Computed values

Within r2SCAN ΔSCF on r2SCAN+rVV10 geometries, a surface Ti atom (bonded to 5 N, and to Cl of the adsorbate; 0.1 Å above the adsorbate-free surface's top heavy atom) beside adsorbed atomic Cl on bare, unpassivated (100) TiN (0.86 nm⁻² coverage) (remark: its lab check passed, but had no case like this; its calibration, in a metal, may not carry over) is found to have a Ti 2p3/2 binding energy (referenced to the Fermi level, calibrated to one measured line) of 455.25 eV.